| Formula | Symmetry | Case | Method | Work function [eV] |
|---|---|---|---|---|
| cubic CuGaAl | F-43m | (110)-oriented surface, 6.1 Å thick film | PBE+D4 | 4.43 |
| marcasite-type RuTe2 | Pnnm | (100) surface, 5.3 Å film | rev-vdW-DF2 | 4.12 |
| monoclinic MgSb<sub>2</sub> | P2<sub>1</sub>/m | (010)-oriented surface, 10.1 Å thick film | PBEsol | 4.10 |
| orthorhombic CrNb<sub>2</sub>CN<sub>2</sub> | Imm2 | (010)-oriented surface, 6.5 Å thick film | LDA | 3.67 |